Computed values

PBE+U predicts that Zn₃InCrO₆ [R3m] has a largest single-site spin moment (m_max) of 3.030 Bohr magnetons.

DFT (r2SCAN) predicts that Zn3Mn4O6F6 [I-43m] has a largest single-site spin moment (m_max) of 3.950 Bohr magnetons.

DFT (PBEsol) predicts that fcc nickel (↑↓↑↓ spin stacking of (111) planes) has a largest single-site spin moment (m_max) of 0.190 Bohr magnetons and an E − E(FM start) of 47.86 meV per Ni atom. Experimentally, Ni (fcc, Fm-3m) has an ordered moment of 0.6 μB (for Ni, 0 K, neutron diffraction).

DFT-LDA gives gadolinium monoxide [R3m] a largest single-site spin moment (m_max) of 6.786 Bohr magnetons.